rev-vdW-DF2 on r2SCAN+rVV10 geometries predicts that the reaction Se-Se + HCl → Se-Cl + H-Se of one molecule with one Se-Se bond in GeSe2 (amorphous) (one bond chosen as typical (2.35 Å), attacked Se coordinated by 1 Se and 1 Ge, leaving Se by 1 Se and 1 Ge, angle to the bond 99°) (remark: not checked against measurements; a learned potential made the glass) has an energy of the molecule beside the bond before it reacts (relative to the free gas and the empty glass) of -0.47 eV.
r2SCAN+rVV10 predicts that the reaction Si-H + H2S → Si-SH + H2 of one molecule with one Si-H bond in hydrogenated amorphous silicon, with 10% H (modelled as H12Si108) (at one 1.49 Å bond picked as typical, with the attacked Si bonded to 1 H and 3 Si, and the leaving H to 1 Si) (remark: not checked against measurements; a learned potential made the glass; other bonds change too; some cells of the glass have a lower form) has an energy of the molecule beside the bond before it reacts (relative to the free gas and the empty glass) of 1.46 eV.
rev-vdW-DF2 on r2SCAN+rVV10 geometries gives the reaction In-O + H2S → In-SH + H-O of one molecule with one In-O bond in amorphous InGaZnO4 (at one 2.09 Å bond picked for a low transition state, with the attacked In bonded to 5 O, and the leaving O to 1 Zn and 2 In at angles of 93° and 132° to the bond) (remark: not checked against measurements; a learned potential made the glass; other bonds change too; the search is unsure in glasses with a metal; includes a lasting rearrangement of the glass) an energy of the molecule beside the bond before it reacts (relative to the free gas and the empty glass) of 1.37 eV.